DFT results

compound  system  method  Sn–N_amine bond distance [Å]  Sn–OOH distance [Å]  shortest Sn–O(water) distance [Å]  Sn–H2O bond length (max) [Å]
aqueous [Sn(C2H9N2)(OH)(H2O)3]²⁺  roughly square pyramidal, singlet, ligand bound by 1 amine N, protonated at amine N; ligand, in any protonation state: ethylenediamine  B3LYP-D4/C-PCM with no outer waters  2.408  2.101  2.548  2.855